{"formula": "2H-CdS (P6₃mc) with I substituting for 1.39% of the S, 2.8×10²⁰ cm⁻³", "case": "periodic impurity array (q = 0), undoped r2SCAN+rVV10 latt. params., w/o SOC", "xc": "TASK on r²SCAN geometries", "remark": "the same calculation in HSE06 missed its lab check", "calculated energy gap change of the dopant-free host with an equal number of excess electrons in a homogeneous neutralizing background [eV]": -0.025, "optical band gap widening (undoped host, same electron concentration, jellium background) [eV]": 0.642, "optical effective mass of the undoped host with the same number of electrons added in a jellium background [m_e]": 0.330, "bare plasma energy of the jellium-doped host at the same electron density [eV]": 1.08}
{"formula": "InN (hexagonal, P63mc) with 6.25% Te occupancy on the N site (2.0×10²¹ cm⁻³)", "case": "periodic dopants in the neutral charge state, lattice vectors of the r2SCAN-relaxed undoped host, spin-orbit effects omitted", "xc": "TASK on r²SCAN geometries", "remark": "the same calculation in HSE06 missed its lab check", "calculated energy gap change of the dopant-free host with an equal number of excess electrons in a homogeneous neutralizing background [eV]": -0.103, "optical band gap widening (undoped host, same electron concentration, jellium background) [eV]": 2.265, "optical effective mass of the undoped host with the same number of electrons added in a jellium background [m_e]": 0.525, "bare plasma energy of the jellium-doped host at the same electron density [eV]": 2.29}